compound  case  method  shortest W–Ni interatomic distance involving the solute [angstrom]  shortest W–Al interatomic distance involving the solute [angstrom]  net Bader charge of the W solute [e]  site volume of the W solute from Voronoi tessellation [Å³]
W substituting for Al at the Σ9 (221)[1-10] symmetric tilt grain boundary in CsCl-type NiAl  most stable site, one solute atom per 0.74 nm²  DFT (r2SCAN)  2.46  2.68  0.03  13.2